Calculations on an arsenic vacancy (VAs) in ZB GaAs (charge 0, spin 1/2, about Cs symmetry, nucleus: As with 4 Ga at 2.44 to 2.48 Å, 2.48 Å from the atom with the most spin, mean of 2 alike) with PBEsol on HSE06 geometries (remark: this charge is never the stable one; the isotropic part lacks core polarization; in a test radical the isotropic part was over 25% off the all-electron value) yield a Fermi contact hyperfine constant of ⁷⁵As of 111 MHz and an axial component T of the As-75 hyperfine tensor (A∥ = a$_{iso}$ + 2T) of 15.5 MHz.